First-principles data

reaction HF* → F* + H* on Si-terminated PtSi(011) (axes b < a < c) precovered with 5.7 F per nm², 1.58 nm² surface supercell by rev-vdW-DF2 (remark: the surface itself rearranges; counts from the reactant's rearranged layer; the top may be too high, as its layer is in a higher form than the reactant's) → r(F···H) of the scissile bond in the transition structure 1.20 Å, magnitude of the TS imaginary frequency with the slab atoms held fixed 858 cm⁻¹, transition-state net Bader charge of the adsorbate -0.34 e, zero-point energy contribution to the forward activation barrier -0.15 eV